β-Si$_3$N$_4$, vacancy–vacancy defect pair (VSi–VN), N site, CN = 3 (Si), d$_{avg}$ = 1.73 Å, M = 1 μB (q = -2), 0 μB (q = -3) / HISS + one-dimensional multiphonon theory with HSE06 coupling (remark: one charge is never the lowest (negative U); from an extrapolated curve; other routes probably dominate; such values missed their lab check badly, and real capture can be far faster) / σ$_p$ (direct multiphonon, 300 K, q = -3) 5.9e-21 cm²
hexagonal GaN, interstitial Ti (Ti$_{i}$), total magnetization (μB): 0 for q = +4, 1 for q = +3 / DD-r2SCAN + one-dimensional multiphonon theory with HSE06 coupling (remark: an unsure charge correction; the repulsion is overstated; such values missed their lab check badly, and real capture can be far faster) / σ$_p$ (direct multiphonon, 300 K, q = +3) 2.7e-22 cm²
monoclinic HfO$_2$, Hg-on-Hf substitution (HgHf), total magnetization (μB): 1 for q = -1, 0 for q = -2 / HISS + one-dimensional multiphonon theory with HSE06 coupling (remark: the carrier changes its orbital on the way; the host also self-traps holes; from an extrapolated curve; other routes probably dominate; near or past the s-wave limit, so it only shows fast capture; depends on where the coupling is taken; such values missed their lab check badly, and real capture can be far faster) / σ$_p$ (direct multiphonon, 300 K, q = -2) 1.5e-15 cm²
4H-SiC (P6$_3$mc, No. 186), vanadium-on-Si substitution, Si_k site, net magnetic moment 1 μB when the charge is 0 and 2 μB when it is -1 / r2SCAN + one-dimensional multiphonon theory with HSE06 coupling (remark: other routes probably dominate; such values missed their lab check badly, and real capture can be far faster) / electron-capture cross section of the 0 charge state at room temperature, direct multiphonon process 6.6e-19 cm² / σ$_p$ (direct multiphonon, 300 K, q = -1) 6.1e-22 cm²
monoclinic Ga$_2$O$_3$, Te-on-O substitution (TeO), O site, CN = 3 (Ga), d$_{avg}$ = 1.91 Å, M = 0 μB (q = +2), 1 μB (q = +1) / r2SCAN + one-dimensional multiphonon theory with HSE06 coupling (remark: a lower electronic state was found; one charge is never the lowest (negative U); the host also self-traps holes; the repulsion is overstated; depends on where the coupling is taken; such values missed their lab check badly, and real capture can be far faster) / σ$_p$ (direct multiphonon, 300 K, q = +1) 3.1e-19 cm²
Si-I, Au–Al defect pair (AuSi–AlSi), total magnetization (μB): 2 for q = 0, 1 for q = -1 / HISS + one-dimensional multiphonon theory with HSE06 coupling (remark: the spin is unsure; from an extrapolated curve; other routes probably dominate; such values missed their lab check badly, and real capture can be far faster) / electron-capture cross section of the 0 charge state at room temperature, direct multiphonon process 2.7e-22 cm² / σ$_p$ (direct multiphonon, 300 K, q = -1) 7e-22 cm²
α-quartz SiO$_2$ (P3$_2$21, No. 154), H–As defect pair (H$_{i}$–As$_{Si}$), net spin moment: 1 μB for charge -1, 0 μB for charge -2, metastable defect configuration for charge -1 / HISS + one-dimensional multiphonon theory with HSE06 coupling (remark: one charge is never the lowest (negative U); the pair isn't bound at some charges; one vibration describes it poorly; the repulsion is overstated; depends on where the coupling is taken; such values missed their lab check badly, and real capture can be far faster) / electron-capture cross section of the -1 charge state at room temperature, direct multiphonon process 6e-22 cm²